{"compound": "LaCl3(10-10) slab", "system": "reaction La* + 3 Cl* + Hacnac(g) → La vacancy + LaCl2(acnac)(g) + HCl(g) (acnac = 4-iminopent-2-en-2-olate) at a top La atom (originally bonded to 8 Cl), 1.96 nm^2 surface supercell", "method": "ωB97M-V//r2SCAN+rVV10", "remark": "r2SCAN+rVV10 missed its lab check on which materials etch", "overall reaction energy per removed atom [eV]": 5.09}
{"compound": "fluorinated monoclinic ZrO2(-111), with 18.0 F per nm²", "system": "reaction Zr* + 4 F* + 3 Hacnac(g) → Zr vacancy + ZrF(acnac)3(g) + 3 HF(g) (acnac = 4-iminopent-2-en-2-olate) at a top Zr atom (originally bonded to 6 F; already out on the surface, 6.4 Å from its lattice site), in a rebuilt form of the surface, 1.33 nm² cell", "method": "r2SCAN+rVV10", "remark": "this method missed its lab check on which materials etch; the last uptake includes an O atom's return to its site; the surface has many rebuilt forms, and lower ones may exist; the surface is metastable, as it has a lower form", "overall reaction energy per removed atom [eV]": 2.96}
{"compound": "clean Cu2O(111) surface", "system": "reaction Cu* + CF3COOH(g) → Cu vacancy holding 1 H + Cu(CF3COO)(g) at a top Cu atom (originally bonded to 1 O), 1.24 nm^2 surface supercell", "method": "rev-vdW-DF2//r2SCAN+rVV10", "remark": "r2SCAN+rVV10 missed its lab check on which materials etch; its electronic state is in doubt", "overall reaction energy per removed atom [eV]": 2.00}
{"compound": "bulk GaF3", "space_group": "R-3c", "system": "etch reaction GaF3(s) + THF(g) → GaF3(THF)(g)", "method": "RPBE//r2SCAN+rVV10", "remark": "only r2SCAN+rVV10 has a lab check's verdict", "overall reaction energy per removed atom [eV]": 0.26}
{"compound": "CaF2(111) slab", "system": "reaction Ca* + 2 F* + 2 C2H6(g) → Ca vacancy + Ca(C2H5)2(g) + 2 HF(g) at a top Ca atom (originally bonded to 7 F), 1.52 nm^2 surface supercell", "method": "rev-vdW-DF2//r2SCAN+rVV10", "remark": "r2SCAN+rVV10 missed its lab check on which materials etch", "overall reaction energy per removed atom [eV]": 11.62}
{"compound": "bulk crystalline MgF2", "space_group": "P42/mnm", "system": "etch reaction MgF2(s) + 2 Hdmae(g) → Mg(dmae)2(g) + 2 HF(g) (dmae = 2-dimethylaminoethoxide)", "method": "HSE06-D3(BJ)//r2SCAN+rVV10", "remark": "only r2SCAN+rVV10 has a lab check's verdict", "overall reaction energy per removed atom [eV]": 4.06}
{"compound": "α-AlF3(01-12), five-coordinated site", "system": "reaction Al* + 3 F* + Hdmae(g) → Al vacancy + AlF2(dmae)(g) + HF(g) (dmae = 2-dimethylaminoethoxide) at a top Al atom (originally bonded to 5 F), 1.92 nm^2 surface supercell", "method": "ωB97M-V//r2SCAN+rVV10", "remark": "r2SCAN+rVV10 missed its lab check on which materials etch", "overall reaction energy per removed atom [eV]": 4.57}
{"compound": "bulk BaF2", "space_group": "Fm-3m", "system": "etch reaction BaF2(s) + 2 CO(g) → BaF2(CO)2(g)", "method": "ωB97M-V//r2SCAN+rVV10", "remark": "only r2SCAN+rVV10 has a lab check's verdict", "overall reaction energy per removed atom [eV]": 3.72}
{"compound": "bulk crystalline MgCl2", "space_group": "R-3m", "system": "etch reaction MgCl2(s) + CH3SH(g) → MgCl(SCH3)(g) + HCl(g)", "method": "r2SCAN+rVV10", "overall reaction energy per removed atom [eV]": 3.62}
{"compound": "NiF2(110) slab", "system": "reaction Ni* + 2 F* + TMEDA(g) → Ni vacancy + NiF2(TMEDA)(g) (TMEDA = tetramethylethylenediamine) at a top Ni atom (originally bonded to 5 F), 1.20 nm^2 surface supercell", "method": "rev-vdW-DF2//r2SCAN+rVV10", "remark": "not checked against measurements; another spin state is close in energy", "overall reaction energy per removed atom [eV]": 2.23}
{"compound": "bulk crystalline Ga2O3", "space_group": "C2/m", "system": "etch reaction 1/2 Ga2O3(s) + 3 HCl(g) + 2 N2H4(g) → GaCl3(N2H4)2(g) + 1.5 H2O(g)", "method": "r2SCAN+rVV10", "overall reaction energy per removed atom [eV]": -2.50}
{"compound": "ZnF2(110) slab", "system": "reaction Zn* + 2 F* + en(g) → Zn vacancy + ZnF2(en)(g) (en = ethylenediamine) at a top Zn atom (originally bonded to 5 F), 1.65 nm^2 surface supercell", "method": "ωB97M-V//r2SCAN+rVV10", "remark": "not checked against measurements", "overall reaction energy per removed atom [eV]": 2.21}
{"compound": "SnF4(001) slab", "system": "reaction Sn* + 4 F* + 3 NH3(g) → Sn vacancy + SnF(NH2)3(g) + 3 HF(g) at a top Sn atom (originally bonded to 6 F), 1.65 nm^2 surface supercell", "method": "RPBE//r2SCAN+rVV10", "remark": "r2SCAN+rVV10 missed its lab check on which materials etch", "overall reaction energy per removed atom [eV]": 2.94}
{"compound": "β-ZrF4(100) with one added ZrF4 unit", "system": "reaction Zr* + 4 F* + 2 SiH4(g) → ZrH2F2(g) + 2 SiH3F(g) at the added Zr atom (originally bonded to 6 F), 1.54 nm^2 surface supercell", "method": "r2SCAN+rVV10", "remark": "this method missed its lab check on which materials etch", "overall reaction energy per removed atom [eV]": 4.35}
{"compound": "clean Cr2O3(01-12) surface", "system": "reaction Cr* + 3 HCOOH(g) → Cr vacancy holding 3 H + Cr(HCOO)3(g) at a top Cr atom (originally bonded to 5 O), 1.32 nm^2 surface supercell", "method": "rev-vdW-DF2//r2SCAN+rVV10", "remark": "r2SCAN+rVV10 missed its lab check on which materials etch; the last uptake includes an O atom's return to its site", "overall reaction energy per removed atom [eV]": -0.77}
{"compound": "bulk crystalline CrF3", "space_group": "R-3c", "system": "etch reaction CrF3(s) + CH4(g) → CrF2(CH3)(g) + HF(g)", "method": "RPBE//r2SCAN+rVV10", "remark": "only r2SCAN+rVV10 has a lab check's verdict", "overall reaction energy per removed atom [eV]": 3.08}